First-principles data

formula & symmetry & case & functional & conduction band minimum below the vacuum level [eV] \\
\hline
Ba2Ca(BO3)2 & C2/m & (11-2) surface, ending in O over O and Ba, from the bulk band edges & DFT (r2SCAN) & 0.04 \\